Simulation summary

cubic SrTiO3 (Pm-3m) doped with Mo on 6.25% of the Ti sites (1.0×10²¹ cm⁻³), periodic array of neutral dopants, at the undoped r2SCAN lattice, site symmetry m-3m, no spin-orbit coupling by LAK on r2SCAN geometries (remark: not checked against measurements; another form is close in energy, and other methods may prefer it; its carriers are neither clearly free nor bound) => M_tot per dopant 2 μB, μ(Mo) 1.27 μB, magnetic moment on the atoms neighboring Mo -0.01 μB
second transition state in the aqueous cleavage of the Ti-N bond of Ti(OOH)(OH)2-NHTi(OH)3 (a cluster model of titanium nitride in peroxide) by HO2⁻ (keeping its O-O bond), 3 further explicit waters, etchant at 1 mol/L, a path on which the metal first binds the new group; at this point: H transfer by B3LYP-D4/C-PCM => interatomic distance r(Ti-N) for the bond to the departing group 2.158 Å, unsigned wavenumber of the imaginary mode 128 cm^-1
HfZrO4 (Pc), vacancy of O next to a vacancy of O, on the O site with 2 Hf + 1 Zr neighbours at a mean 2.11 Å and the O site with 2 Hf + 2 Zr neighbours at a mean 2.19 Å, net spin 0 μB at charge -2 and 1 μB at charge -3 by r²SCAN (remark: one charge is never the lowest (negative U); one charge would lose its carrier to a band; from an extrapolated curve; such barriers missed their lab check, and real ones can be far lower) => classical activation energy for electron capture at charge -2, from the CC diagram 0.21 eV, Marcus-theory energy barrier to electron capture, initial charge -2 0.21 eV
hydrogen interstitial (H_i) in the vicinity of the interface between HfO2/SiO2 and Si0.75Ge0.25(001) coherently strained to silicon, 0.0 Å into the Si0.75Ge0.25 from interface 1, the upper (001) face of Si0.75Ge0.25 against SiO2, bonded to 1 Ge + 1 Si at charge +1, bonded to 1 Si at charge -1 by HSE06 (remark: one site in one model) => total spin magnetic moment (q = -1) 0.00 μB, closest-neighbor bond length of the H atom, to Si, charge state -1 1.545 Å, q_IAO(H), charge state -1 -0.22 e
amorphous In-Ga mixed oxide with a molar In-to-Ga ratio of 1:5, O atom (bonded to 2 In and 2 Ga; 3.05 Å from the defect) at interstitial H (charge -1; as a hydroxyl; nearest metals Ga at 2.4 Å, Ga at 2.7 Å, In at 2.7 Å, Ga at 2.8 Å and In at 3.2 Å) by LAK on r2SCAN geometries (remark: such values missed their lab check; a learned potential made the glass; it may ionize in a larger cell; metals trap two of the electrons, and in HSE06 such forms are almost never as stable as charge +1) => NQCC C_Q for ¹⁷O 2.79 MHz
Al substitution for Si at the Si-terminated NiSi2(111) ∥ O-terminated α-quartz SiO2(0001) CSL interface, one solute atom per 0.88 nm², matched at 7:4 surface cells, rotated by 19.1°, SiO2 strained by 2.4% and 2.4% by PBEsol (remark: not checked against measurements; an idealized interface, with no sites tried inside the SiO2; the partner has distorted) => ΔE_seg for the lowest-energy segregation site, bulk NiSi2 substitutional reference (negative = attractive) -0.21 eV
amorphous In-Ga mixed oxide with a molar In-to-Ga ratio of 1:1, O vacancy with one H 3.4 Å away (charge 0; as H on metal; the missing O was bonded to 3 In and 1 Ga; the metals nearest to the vacant site are In at 1.6 Å, Ga at 2.2 Å, In at 2.3 Å, In at 3.3 Å and Ga at 3.6 Å) by LAK on r2SCAN geometries (remark: not checked against measurements; a learned potential made the glass; this form is never the stable one in HSE06) => overall ESR hyperfine broadening from In, Ga and H nuclei (standard deviation σ) 354.0 mT, rms width of the whole ESR spectrum from In, Ga and H hyperfine coupling with the dominant nucleus omitted 67.7 mT, normalized participation ratio of the spin density (~180-atom cell) 0.039
a-Ga2O3, H atom (of a hydroxyl; nearest O at 0.976 and 2.21 Å; its O has Ga at 1.88 Å (which has 4 O), Ga at 1.92 Å (4 O)) at an O vacancy holding two H (charge +2; as one H on metal and a hydroxyl; the missing O was bonded to 3 Ga; nearest metals Ga at 1.8 Å, Ga at 1.9 Å, Ga at 2.3 Å, Ga at 3.0 Å and Ga at 3.7 Å) by r²SCAN (remark: such values missed their lab check, which had only other elements; a learned potential made the glass) => nuclear quadrupole coupling constant C_Q of ²H 0.263 MHz, quadrupole asymmetry parameter η 0.09
MgCl2(10-14) slab, reaction Mg(SMe2)* + 2 Cl* → Mg vacancy + MgCl2(SMe2)(g) at a top Mg atom (originally bonded to 5 Cl), 1.56 nm² cell by HSE06-D3(BJ)//r2SCAN+rVV10 (remark: not checked against measurements) => ΔE_des of the etch product 3.41 eV
aqueous conversion of [WF(OH)4(H2O)]⁻ (octahedral, triplet) to [WOF(OH)2]⁻ (square planar, singlet), balanced by liquid water by LC-ωPBE-D3(BJ)/SMD//B3LYP-D4 with no outer waters (remark: not checked against measurements) => change in standard Gibbs free energy at 25 °C 32.9 kJ/mol
gas-phase proton-transfer ligand exchange between AlH(CH3)2 and (CH3)2NNH2 forming AlH(CH3N(CH3)NH)(CH3) + CH4 by PW6B95-D3(BJ)//ωB97X-D3(BJ) (remark: the same calculation in ωB97M-V missed its lab check on activation energies) => activation enthalpy at 298 K relative to the separated reactants on the singlet surface 10.1 kJ/mol
4H-SiC, B-Mg pair (B_{C}–Mg_{Si}), on the quasi-cubic site of C and the quasi-cubic site of Si, net spin 1 μB at charge +2 and 2 μB at charge +1 by DD-r2SCAN (remark: it has rearranged away from the named sites; one charge is never the lowest (negative U); the same atoms are lower as another defect; such values missed their lab check) => emission FWHM at 0 K for electron capture in charge state +2 0.38 eV, PL FWHM (0 K, hole capture, initial charge +1) 0.34 eV
aqueous reduction [SnCl2(OH)2(H2O)2] + 2 H⁺ + 2 e⁻ → [SnCl2(H2O)] + 3 H2O by ωB97M-V/SMD//B3LYP-D4 with no outer waters (remark: this method missed its lab check; the method's mean absolute error on like measurements is 0.49 V) => E⁰ vs. standard hydrogen electrode 0.45 V
(C_O + H) near the a-SiO2/a-InGaZnO4 interface (model 2), 3.7 Å into the amorphous InGaZnO4 from interface 1 by r²SCAN (remark: one site in one model; one charge is only metastable; the glass itself may hold the carrier; includes a wider rearrangement of the stack; the same calculation in HSE06 missed its lab check) => thermodynamic charge-state transition energy (+1/0) measured from the valence band top of amorphous InGaZnO4 1.67 eV
CH3Cl* → CH3* + Cl*, Al/Cu-terminated η2-CuAl(001), axes b < c < a by RPBE//rev-vdW-DF2 (remark: not checked against measurements) => surface reaction energy ΔE, each adsorbate in its own cell -2.19 eV
otherwise hydrogen-terminated Si(110) surface, reaction I* + H* → HI(g) (recombinative desorption) at two bonded surface atoms (Si-I and Ge-H), 1.25 nm² cell by r2SCAN+rVV10 (remark: the saddle may be that of another motion) => outward dipole moment of the cell at the transition state relative to the unreacted surface -0.25 e Å, Hirshfeld net atomic charge of the reacting germanium in the activated complex -0.04 e, Hirshfeld net atomic charge of the reacting silicon in the activated complex 0.11 e, Hirshfeld net atomic charge of the reacting iodine in the activated complex -0.08 e, Hirshfeld net atomic charge of the reacting hydrogen in the activated complex -0.01 e
LaCl3(10-10), reaction La(PEt3)* + 3 Cl* → La vacancy + LaCl3(PEt3)(g) at a top La atom (originally bonded to 8 Cl), 1.96 nm² cell by r2SCAN+rVV10 (remark: not checked against measurements) => ΔE_des of the etch product 4.91 eV
gold (Fm3̄m), Te on Au's site at the coherent twin boundary on (111), relative to the bulk site by r2SCAN (VASP) (remark: not checked against measurements) => site energy at 0.0 Å from the fault center (hexagonal stacking) -0.066 eV, E_seg (cubic stacking, 2.4 Å from the fault midplane) -0.058 eV, E_seg (cubic stacking, 4.8 Å from the fault midplane) -0.006 eV
the gas-phase ligand exchange Ru(CH2CHCH2)2(cod) + SiH3N(CH3)2 → Ru(CH2CHCH2)(N(CH3)2)(cod) + SiH3CH2CHCH2, cod: 1,5-cyclooctadiene by PW6B95-D3(BJ)//ωB97X-D3(BJ) (remark: not checked against measurements) => heat of reaction ΔH at 298 K 144.3 kJ/mol
rutile (TiO2), Pt substituting for Ti (Pt_{Ti}), net spin 1 μB at charge +1 and 0 μB at charge 0 by DD-r2SCAN (remark: depends on the cell's size; such barriers missed their lab check, and real ones can be far lower) => classical activation energy for electron capture at charge +1, from the CC diagram 1.10 eV, Marcus-theory energy barrier to electron capture, initial charge +1 1.30 eV
diamond cubic Si, In-Cr pair (In_{Si}–Cr_{i}), charge +1, spin 2, about Cs symmetry, nucleus: Si with 4 Si at 2.32 to 2.42 Å and 1 Cr at 2.52 Å, 2.52 Å from the atom with the most spin, mean of 2 alike by DD-PBE0 on HSE06 geometries (remark: the isotropic part lacks core polarization) => A_iso(²⁹Si) 7.04 MHz, anisotropic part b of the silicon-29 hyperfine interaction (where A∥ = a + 2b) 1.12 MHz
one Fe atom on free-standing monolayer 1H-MoSe2 with a vacancy of one Mo and all its six Se neighbours by rev-vdW-DF2 on r2SCAN+rVV10 geometries (remark: the same calculation in r2SCAN+rVV10 missed its lab check; the empty opening is metastable) => saddle-point energy for passing through, measured from the free-atom limit -4.94 eV, transition-state energy for passing through the sheet, relative to an adatom on the pristine sheet -3.08 eV
amorphous Ga-Zn mixed oxide with a molar Ga-to-Zn ratio of 1:2, Zn atom (bonded to 4 O; 3.21 Å from the defect) at an O vacancy holding two H (charge 0; as two H on metals; the missing O was bonded to 1 Ga and 3 Zn; nearest metals Zn at 2.0 Å, Ga at 2.2 Å, Zn at 2.3 Å, Zn at 2.3 Å and Ga at 3.3 Å) by LAK on r2SCAN geometries (remark: such values missed their lab check; a learned potential made the glass; the sign means little, as η is near 1) => C_Q(⁶⁷Zn) 32.1 MHz
cassiterite (SnO2), Sb-Zn pair (Sb_{Sn}–Zn_{Sn}), charge 0, spin 1/2, about Cs symmetry, nucleus: Zn with 6 O at 2.05 to 2.27 Å, part of the defect, 2.27 Å from the atom with the most spin by DD-PBE0 on HSE06 geometries (remark: the isotropic part lacks core polarization) => a_iso(⁶⁷Zn) -4.82 MHz, ⁶⁷Zn dipolar hyperfine coupling T (A∥ = a_iso + 2T) -0.19 MHz